crystal; symmetry; method; remark; mixing energy relative to Ca3ZnO4 and Ba3ZnO4 in the Cmmm structure [meV per atom]
Ba2CaZnO4; Cmmm; MACE-MPA-0 (machine-learned potential); doubtful: the cell and its end members may not have kept one structure; 107.4